DFT results

Formula; Symmetry; System; Method; Volume [Å³ per atom]
HfRhIn₅; P4/mmm; -; PET-OMat-S (machine-learned potential); 22.2
ScPd₂Cd; Fm3̄m; -; SevenNet-l3i5 (machine-learned potential); 17.8
Cd₆S₂Se₃Te; Cm; (001) in-plane biaxial strain of +1.6%; DFT (PBEsol); 28.3
Zr₂TiGe; Cmcm; -; DFT (r2SCAN); 19.0
Ba2Ag2ZrSe4S; Cm; -; DFT (PBEsol); 25.3
HgZnSSe; R3m; -; PET-MAD-S 1.6 (machine-learned potential); 24.3
PrTeCl; P4/nmm; -; DFT (r2SCAN); 27.7
BaSr₃O₈; Fmmm; -; DFT (r2SCAN); 15.9